{"compound": "pyrite-type lead dioxide", "system": "Sn on the Pb site (SnPb), 1 out of 16", "method": "HSE06 hybrid DFT", "remark": "doubtful: it includes the strain energy of another functional's geometry", "substitution energy E_sub [eV]": -2.51}
{"compound": "Ta4NbIr5", "space_group": "P4/mmm", "system": "(110) surface, 8.1 Å film", "method": "DFT (PBEsol)", "surface energy per unit area [J/m2]": 3.23}
{"compound": "monoclinic Ca₂HfPbO₆", "space_group": "P2₁/c", "method": "HSE06 hybrid DFT", "calculated E_g (direct) [eV]": 4.319}
{"compound": "Zn2ZrGe2", "space_group": "Cmcm", "system": "(001) surface, 3.8 Å film", "method": "r2SCAN meta-GGA", "WF [eV]": 4.40}
{"compound": "Pb10Mg2Te3Se6S3", "space_group": "I4/mmm", "method": "N12", "remark": "doubtful: it includes the strain energy of another functional's geometry", "E_mix (ref. Pb₅MgSe₃S₃ and Pb₅MgTe₃Se₃, both P4/mmm) [meV atom⁻¹]": 9.188}
{"compound": "triclinic LaRhAl₁₁", "space_group": "P1̄", "system": "neutral vacant Al site (VAl) (next to 8 Al and 2 Rh), 26 atoms per supercell, pure elements as reference", "method": "MACE-MPA-0 (machine-learned potential)", "formation energy E_f [eV]": 0.43}
{"compound": "monoclinic TiNi₂Al₅", "space_group": "P2/m", "system": "In on the Al site (InAl) (site 3 of 4), 1 out of 20", "method": "PET-MAD-S 1.6 (machine-learned potential)", "substitution energy E_sub [eV]": 0.93}
{"compound": "trigonal HfPt₃Se₅Te₃", "space_group": "P3m1", "method": "HSE06+D3(BJ)", "DOS within ~0.4 eV of E_F [states/eV per atom]": 0.208}
{"compound": "strontium tellurate (SrTeO₄)", "system": "(100)-oriented slab, thickness ≈ 8 Å", "method": "HISS", "calculated E_g (direct) [eV]": 3.795}
{"compound": "trigonal Rb₂LiAlF₆ (112̄0)", "space_group": "P3̄m1", "system": "11.7 Å thick film", "method": "r2SCAN meta-GGA", "calculated band gap [eV]": 6.63}
{"compound": "Ag2SnTe3", "space_group": "Fdd2", "system": "(010) surface, 6.8 Å film", "method": "HSE06 hybrid DFT", "remark": "doubtful: it includes the strain energy of another functional's geometry", "surface energy per unit area [J/m2]": 0.30}
{"compound": "tetragonal Ta₂Ru₃", "space_group": "I4/mmm", "system": "neutral vacant Ru site (VRu) (next to 6 Ru and 8 Ta), Ru-rich case, periodic cell with 25 atoms", "method": "OFR2", "remark": "doubtful: it includes the strain energy of another functional's geometry", "formation energy E_f [eV]": 1.77}